Computed values

Calculations on TiSi3C4 in P3m1 (+2.4% uniaxial strain along [0001]) with DD-RSH-CAM yield a theoretical band gap of 1.44 eV.
Calculations on SnMgNa2Se4 in I-4, no. 82 with HISS yield a theoretical band gap of 3.11 eV.
Calculations on Al6As5Sb in P-4m2 (at 1 GPa) with HSE06 yield a theoretical band gap of 1.71 eV.
Calculations on ZrHf2SeTe5 in P3m1, no. 156 (at 4 gigapascals) with optB88-vdW yield a theoretical band gap of 0.00 eV.
Calculations on Mg3ZnO4 in I4/mmm with r²SCAN yield a theoretical band gap of 3.28 eV.
With HSE12, we obtain for trigonal selenium a theoretical band gap of 1.88 eV. Experimentally, it has a band gap of 1.8 eV (grey (trigonal)).
Calculations on AgMo in P21/m, no. 11 with PBEsol yield a theoretical band gap of 0.00 eV.
Calculations on Sn2S3 (tin sesquisulfide) in C2/m, no. 12 with r2SCAN+rVV10 yield a theoretical band gap of 0.00 eV. As measured, Sn2S3 (Pnma) has a band gap of 1.1 eV.
With AM05, we obtain for SrHfO3 (strontium hafnate) in R-3, no. 148 ((0001) in-plane biaxial strain of +1%) a theoretical band gap of 4.60 eV. Experiment gives unstrained SrHfO3 (cubic perovskite, Pm-3m) a band gap of 6.1 eV.
Calculations on C6H4ClNO2 in P1, no. 1 with r2SCANh yield a theoretical band gap of 4.14 eV.
Calculations on CaO2 (calcium peroxide) in Cmcm, no. 63 with HSE06 yield a theoretical band gap of 4.47 eV.
With HSE06, we obtain for Al2Cd4PNO4 in Cm, no. 8 a theoretical band gap of 1.11 eV.
With evGW0@r2SCAN, we obtain for NaAg3HfS4 in P-43m a theoretical band gap of 2.56 eV.
Calculations on Zn3MgSeTe3 in Pmm2, no. 25 with B1WC yield a theoretical band gap of 2.18 eV.
Calculations on AlScPAs in R3m, no. 160 (+1% equibiaxial strain in (11-20), other strain components zero) with HSE06 yield a theoretical band gap of 1.52 eV.
With SOGGA, we obtain for HgAl2 in Fm-3m a theoretical band gap of 0.00 eV.
Calculations on B2 PdMn in Pm-3m, no. 221 (under +5.4% shear between [110] and [001]) with rVV10 (remark: not the ground state) yield a theoretical band gap of 0.00 eV. Experimentally, unstrained PdMn (P4/mmm) has a band gap of 0 eV (metallic, no gap).
With HSE06, we obtain for Co2CuScC in P4/mmm, no. 123 a theoretical band gap of 0.00 eV.
Calculations on Cu2Ni3Y in P6/mmm, no. 191 with HSE06 yield a theoretical band gap of 0.00 eV.
Calculations on cubic spinel zinc gallate (+3% strain along [110], no Poisson relaxation) with LDA yield a theoretical band gap of 2.23 eV.
Calculations on Zn2GeO4 (zinc germanate) in I-42m, no. 121 with HSE06 yield a theoretical band gap of 3.99 eV. Experimentally, Zn2GeO4 (R-3) has a band gap of 4.68 eV.
With PBEsol, we obtain for Rb2LiMoF6 in Fm-3m a theoretical band gap of 1.84 eV.
With HSE06, we obtain for ZrMoZn4 in F-43m (+1% biaxial strain in the (111) plane) a theoretical band gap of 0.00 eV.
Calculations on Pt3S2Se2Te2 in Cm, no. 8 with optB86b-vdW yield a theoretical band gap of 0.00 eV.
Calculations on PdSe2Br6 in P-1 (at 2 GPa) with PBEsol+DMFT yield a theoretical band gap of 1.09 eV.
With DSH, we obtain for Ca3SeC3 in Cmmm (+1.5% uniaxial strain along [010], other dimensions held) a theoretical band gap of 1.51 eV.
Calculations on RhCuTe4 in P2/m (-0.8% uniaxial strain along [100]) with HSE06 yield a theoretical band gap of 0.00 eV.
With HSE06, we obtain for Sc4In2CN in P-3m1 a theoretical band gap of 0.00 eV.
Calculations on AlCr3 in Fm-3m, no. 225 (using the Co3Al cell parameters) with PBEsol+DMFT yield a theoretical band gap of 0.00 eV.
With DD-r2SCANH, we obtain for spinel germanium nitride a theoretical band gap of 3.80 eV.
Calculations on Li2RaGeSe4 in I-42m with PBEsol yield a theoretical band gap of 1.31 eV.
Calculations on Al2RhNb in P4/mmm, no. 123 with MS0 yield a theoretical band gap of 0.00 eV.